At the r²SCAN level, LaIrSn2 (space group Cmcm) shows a real part of the dielectric constant at a wavelength of 633 nm of 2.2 and an ε″(633 nm) of 16.
According to r²SCAN, MgMoFe4 (space group F-43m) has a real part of the dielectric constant at a wavelength of 633 nm of 6.3 and an ε″(633 nm) of 24.